Simulation summary

[r2SCAN meta-GGA] Co at the Σ9 (114)[1-10] symmetric tilt grain boundary in fcc Cu, 0.92 solute atoms per nm² (remark: this method missed its lab check; a lower structure may exist; the solute's site lies off the boundary plane): segregation energy at the most stable site, relative to the most stable site in bulk Cu (negative = bound) = -0.01 eV